formula & system & method & remark & total magnetic moment per atom [μ_B/atom] \\
\hline
szomolnokite (H2FeSO5) & +1.5% shear strain between [100] and [010] & PBEsol & not the ground state & 0.44 \\